| crystal | symmetry | system | method | remark | result |
|---|---|---|---|---|---|
| trigonal Mo₄SSe₇ | P3m1, trigonal | Te atom occupying a Se lattice site (TeSe) (site 4 of 7), 1 in every 21 substituted | HSE06@PBE | - | computed widest gap in the density of states around E_F 1.095 eV; computed HOMO-LUMO gap 1.095 eV |
| InGaAl2O6 | Cm | Pb substituting for In, 1 in 4 | r2SCAN+rVV10 | doubtful: it includes the strain energy of another functional's geometry | energy of substitution 3.45 eV |
| CoNiSi₂ | - | film, in (110) orientation,, film thickness ca. 9 Å, Miller indices {110} in the underlying tetragonal lattice, Cu substitution at the outermost Co positions | DFT-PBEsol | - | work function φ 4.73 eV |
| trigonal In₂AlSb₃ (112̄0) surface | P3m1, trigonal | t_film = 9.1 Å | HSE06@PBE | - | computed electronic band gap 1.26 eV |